DFT results

According to r2SCAN+D4, the (401) facet of BiSb in C2/m has a surface energy of 0.4 J m⁻².

At the DFT (r2SCAN) level, the (111) surface of Co8B in Fm-3m shows a surface energy of 2.4 J m⁻².

According to DFT (r2SCAN), the (100) surface of ThCr2Si2C in P4/mmm has a surface energy of 1.8 J m⁻².

At the r2SCAN+U level, the (0001) facet of BiFe<sub>2</sub>CrO<sub>6</sub> in R3 shows a surface energy of 0.6 J m⁻².

At the DFT (r2SCAN) level, the (11-20) facet of Mn<sub>6</sub>WO<sub>12</sub> in R-3 shows a surface energy of 0.6 J m⁻².

At the DFT (r2SCAN) level, the (110) surface of TaRe2C in I4/mmm shows a surface energy of 2.5 J m⁻².

According to DFT (r2SCAN), the (20-1) surface of K4CdAsP in P21/m has a surface energy of 0.2 J m⁻².

At the r2SCAN+U+rVV10 level, the (02-21) facet of Rb<sub>4</sub>MnCl<sub>6</sub> in R-3c shows a surface energy of 0.3 J m⁻².

According to DFT (r2SCAN), the (01-12) facet of Al<sub>6</sub>WO<sub>12</sub> in R32 has a surface energy of 1.9 J m⁻².

According to DFT (r2SCAN), the (11-24) facet of Ni<sub>2</sub>Mo<sub>3</sub>O<sub>8</sub> in P6<sub>3</sub>mc (remark: may be polar) has a surface energy of 1.5 J m⁻².

At the DFT (r2SCAN) level, the (10-1) facet of Ca<sub>2</sub>MnAl<sub>3</sub> in C2 shows a surface energy of 1.1 J m⁻².

According to r2SCAN+U, the (101) facet of SrYCuFeO<sub>5</sub> in P4mm (remark: may be polar) has a surface energy of 1.1 J m⁻².